1. Ni4 Pd1 Pt3 (P4/mmm): DFT-r2SCAN mean Bader basin volume (Ni) 10.0 Å³, mean Bader basin volume (Pd) 15.1 Å³, mean Bader basin volume (Pt) 16.6 Å³
2. Mn1 O6 Ra2 Ta1 (I4/mmm): DFT-HSE06 calculated least direct gap 2.94 eV, calculated band gap with spin-orbit coupling 2.73 eV
3. Au4 Ba1 In6 (P-6m2): DFT-r2SCAN electrons per atom (filled shells, Ba 5p) 5.9, band centre from the Fermi level (filled shells, Ba 5p) -14.10 eV, electrons per atom (filled shells, Au 5d) 9.6, band centre from the Fermi level (filled shells, Au 5d) -5.02 eV, electrons per atom (filled shells, In 5s) 1.3, band centre from the Fermi level (filled shells, In 5s) -5.41 eV
4. As1 Br1 Ca1 Mg1 (R-3m): r2SCAN+rVV10 bulk over shear modulus 1.66, longitudinal sound speed 3.95 km/s, transverse sound speed 2.28 km/s, mean sound speed 2.54 km/s, Debye temperature 253 K, minimum lattice thermal conductivity 0.53 W/(m K)
5. Ag2 La2 Sc1 (P4/mbm): DFT-r2SCAN quadrupole coupling size (Sc) 0.844 MHz, highest NQR line (Sc) 0.181 MHz, field gradient Vzz (Ag) 13.3 ×10²¹ V/m², field gradient's asymmetry (Ag) 0.72
6. Pt2 S3 Tl1 (P-3m1): r2SCAN shifted to the HSE06 gap calculated onset above band gap 0.01 eV, onset of direct absorption at 10 per μm 1.79 eV, direct absorption at 589 nm 23 per μm, efficiency of an ideal solar cell 0.5 μm thick by direct absorption 30.1 %
7. RhZnGa4 (I4/mcm): DFT-r2SCAN formation energy -0.28 eV per atom
8. 6H-barium ruthenate (P63/mmc): DFT-r2SCAN resistivity times mean free path along worst axis 74.0 ×10⁻¹⁶ Ω m², spin polarisation of current -100 %
9. Ca3 Ga3 Pt2 (Cmcm): DFT-r2SCAN states at the Fermi level per eV per atom of its element (Ca 3d) 0.37, states at the Fermi level per eV per atom of its element (Pt 5d) 0.25, states at the Fermi level per eV per atom of its element (Ga 4s) 0.050, states at the Fermi level per eV per atom of its element (Ga 4p) 0.76
10. La2Mg4CuAg (Amm2): DFT-r2SCAN electrons per atom (filled shells, La 5d) 2.8, band centre from the Fermi level (filled shells, La 5d) -1.60 eV, electrons per atom (filled shells, La 4f) 0.1, band centre from the Fermi level (filled shells, La 4f) -1.19 eV, electrons per atom (filled shells, Cu 3d) 9.8, band centre from the Fermi level (filled shells, Cu 3d) -3.20 eV
11. Ag3 In2 Mg4 (C2/m): DFT-r2SCAN field gradient Vzz (In) -0.55 ×10²¹ V/m², field gradient's asymmetry (In) 0.71, quadrupole coupling size (In) 10.3 MHz, highest NQR line (In) 1.65 MHz
12. Li2MgPt2O6 (C2/m): DFT-r2SCAN formation energy -1.52 eV per atom
13. B4 O12 Sr1 Ti3 (C2): r2SCAN+U nearest neighbours (B–O) 1.34 Å, nearest neighbours (Ti–O) 1.88 Å, nearest neighbours (Sr–O) 2.48 Å
14. As1 B1 Cr1 O1 (Pmc21): DFT-r2SCAN bulk modulus 124 GPa
15. C20H32CoN6O12 (P-1): r2SCAN+rVV10 nearest neighbours (H–O) 0.98 Å, nearest neighbours (H–C) 1.08 Å, nearest neighbours (N–O) 1.25 Å, nearest neighbours (C–O) 1.27 Å, nearest neighbours (N–C) 1.32 Å, nearest neighbours (Co–O) 2.03 Å
16. La15GdO24 (C2): DFT-r2SCAN hole mass (normal to the ab plane) 6.0 m_e, hole mass (along b) 6.5 m_e, hole mass (along a) 8.2 m_e